Calculated properties

Q: What does a mean-field microkinetic model on r2SCAN+rVV10//rev-vdW-DF2 (worse than guessing on published processes) give for thermal MoSi2 ALD on Si-terminated hexagonal MoSi2(10-11) using a MoO2Br2/SiH4 pulse sequence (doses: 10 Pa for 2 s then 100 Pa for 10 s, with 5 s purges) (remark: this model missed its lab check; some by-products' volatility is assumed; saturation is unsure, as dense layers rebuild the surface; no growth of MoSi2, with solid SiO2 favoured; that may be false, as this functional puts deposition too far uphill; not yet steady)?
A: The net Mo growth per cycle (300 °C) is 0.00 atoms/nm² and the net Si growth per cycle (300 °C) is 0.00 atoms/nm².